Calculated properties

crystal & system & theory & remark & result \\
\hline
isolated slab with 6 metal-atom layers built from bulk ferroelectric Pca21 Hf0.5Zr0.5O2 in the (010) orientation & spontaneous polarization along c, Hf and Zr on alternating atomic planes, substitutional NH on O sites at 2 per 27 Å² of each surface & r2SCAN+rVV10 & not checked against measurements & percentage change from bulk in the separation of cation layers 3 and 4 (labelled from the surface inwards, mean of upper and lower faces) -0.7 % \\
isolated slab with 8 metal-atom layers built from bulk ferroelectric Pca21 ZrO2 in the (101) orientation & polar axis: c, adsorbed H2O: 1 per face, cell area: 37 Å² & r2SCAN+rVV10 & not checked against measurements; it may have no barrier to the lower form; only metastable & relative change in interlayer spacing from the bulk value for cation layers 3 and 4 (layer 1 at the positive face of the polarisation) -1.5 %; relative change in interlayer spacing from the bulk value for cation layers 4 and 5 (layer 1 at the positive face of the polarisation) 2.3 %; relative change in interlayer spacing from the bulk value for cation layers 5 and 6 (layer 1 at the positive face of the polarisation) 0.5 %; relative change in interlayer spacing from the bulk value for cation layers 6 and 7 (layer 1 at the positive face of the polarisation) 4.7 % \\